Simulation summary

LaPtAs (I41md, tetragonal), +3% biaxial strain in the (110) plane
functional: hybrid DFT (HSE06)
calculated band gap: 0.00 eV

SrScAg5 (I-4m2)
functional: DFT (PBEsol)
remark: without LO-TO splitting
highest zone-center phonon frequency: 234 cm⁻¹

Ag5Cu3 (P4/mmm, tetragonal), +0.75% uniaxial strain along [110]
functional: r2SCAN+D4
volume: 14.9 Å³ per atom

ordered Sc0.5In0.5N (R3m, rhombohedral)
functional: DFT (PBEsol)
formation energy: -0.87 eV per atom

MoPt3 (P63/mmc, hexagonal)
functional: optB86b-vdW
remark: doubtful: it includes the strain energy of another functional's geometry
formation energy: -0.25 eV per atom

NiCu6Zn (P4/mmm)
functional: hybrid DFT (HSE06)
calculated band gap: 0.00 eV

Sr3SSe2 (Immm)
functional: DFT (r2SCAN)
volume: 29.8 Å³ per atom

Cu2Te2S (C2/m, monoclinic), -1.5% biaxial strain in the (001) plane
functional: DFT (r2SCAN)
lowest optical phonon at the zone centre (negative if imaginary): 43.37 cm⁻¹

Pt3In2Te2 (R-3m, rhombohedral)
functional: SevenNet-0 (machine-learned potential)
volume: 22.7 Å³ per atom

Mo4ZrN4 (I4/m, tetragonal)
functional: PBEsol+DMFT
largest lasting moment of a d shell in the paramagnet: 0.115 μB
largest instantaneous moment of a d shell: 1.693 μB
mass enhancement of the quasiparticles: 1.151

Hf3VN4 (Pmmm, orthorhombic)
functional: DFT (r2SCAN)
density of states within about 0.2 eV of the Fermi level: 0.233 states/eV per atom
spin polarisation near the Fermi level: -16.22 %
largest spin moment on one atom: 1.966 μB

WIr3 (Pm-3m, cubic)
functional: DFT (r2SCAN)
remark: without LO-TO splitting
highest zone-center phonon frequency: 166 cm⁻¹

Sc3RuLiAg (I4/mmm, tetragonal)
functional: DFT (r2SCAN)
volume: 18.8 Å³ per atom

NbTa2W3 (Cmm2, orthorhombic)
functional: DFT (r2SCAN)
density of states within about 0.2 eV of the Fermi level: 0.720 states/eV per atom
Drude plasma energy (mean over directions): 6.722 eV
resistivity times mean free path, ρλ (mean over directions): 7.580 10⁻¹⁶ Ω m²

LuSbBr6 (C2, monoclinic)
functional: r2SCAN+D3(BJ)
hole mass (harmonic mean over directions): 1.683 m_e

ordered In0.375Ga0.625P (P3m1, trigonal)
functional: PET-OMat-S (machine-learned potential)
elastic constant C44: 33.12 GPa
Poisson's ratio (Hill average): 0.257
Vickers hardness (empirical estimate): 5.833 GPa
longitudinal speed of sound in a polycrystal: 5.267 km/s
transverse speed of sound in a polycrystal: 3.013 km/s
elastic Debye temperature: 350.7 K

Cd4S3Se (Cm)
functional: DFT (r2SCAN)
lowest optical phonon at the zone centre (negative if imaginary): 37.94 cm⁻¹

Sr2Au3Ge (R-3m, rhombohedral), -0.75% biaxial strain in the (0001) plane
functional: MACE-MPA-0 (machine-learned potential)
remark: without LO-TO splitting
highest zone-center phonon frequency: 124 cm⁻¹

Bi2Se2IBr (Pm, monoclinic), +1.6% uniaxial strain along [001]
functional: MACE-MPA-0+D3(BJ) (machine-learned potential)
lowest optical phonon at the zone centre (negative if imaginary): 37.67 cm⁻¹

ZrWPtS6 (P3m1, trigonal)
functional: rVV10
formation energy: -0.87 eV per atom

LaY2Au2Zn (I4mm, tetragonal)
functional: vdW-DF-C09
remark: doubtful: it includes the strain energy of another functional's geometry
energy of mixing from Y3Au2Zn and La3Au2Zn in the P4/mmm structure: 17.58 meV/atom

Y3Ni2CuAl3 (P-62m, hexagonal)
functional: MACE-MPA-0 (machine-learned potential)
formation energy: -0.55 eV per atom

TiNb2Ru2N5 (P3m1, trigonal)
functional: PET-OMAD-S (machine-learned potential)
formation energy: -0.54 eV per atom

AlGaTe5 (I-4, tetragonal)
functional: hybrid DFT (HSE06)
calculated band gap: 1.83 eV

WC-type ZrTe, +0.8% biaxial strain in the (10-10) plane
functional: rSCAN
density of states within about 0.2 eV of the Fermi level: 0.144 states/eV per atom
energy relative to the unstrained cell: 1.583 meV/atom
mean in-plane stress, positive in tension: 1.366 GPa

Mn2N (P63/mmc, hexagonal), +1.2% biaxial strain in the (0001) plane
functional: hybrid DFT (HSE06)
calculated band gap: 0.00 eV

ZrCuIn (P63/mmc, hexagonal)
functional: HISS
calculated band gap: 0.00 eV

Ti6GaSb (Pm-3, cubic)
functional: DFT (PBEsol)
remark: without LO-TO splitting
highest zone-center phonon frequency: 318 cm⁻¹

NaGaSTe (Cc)
functional: r2SCAN+SOC
volume: 27.7 Å³ per atom

HfPdCuSi2 (I-4m2, tetragonal)
functional: HSE12s+SOC
calculated band gap: 0.00 eV

Rh2CdMg3 (Cmmm)
functional: DFT (PBEsol)
remark: without LO-TO splitting
highest zone-center phonon frequency: 315 cm⁻¹

BaPtAu4 (Cmmm)
functional: SevenNet-0 (machine-learned potential)
remark: without LO-TO splitting
highest zone-center phonon frequency: 136 cm⁻¹